{"compound": "single Sr atom on unsupported 1H-phase WS2 monolayer with one substitutional O at an upper-face S site", "system": "adatom binding site reached from the lower side", "method": "r²SCAN+rVV10", "net atomic charge of Sr from Bader analysis [e]": 1.07, "minimum Sr–S separation [Å]": 2.95}
{"compound": "monoclinic HfO2", "space_group": "P21/c", "system": "Nb on Hf's site next to Sr on Hf's site, charge -1, atom: Sr with 7 O at 2.28 to 2.47 Å, part of the defect", "method": "r2SCAN meta-GGA", "Sr Bader charge q (ground state) [e]": 1.58}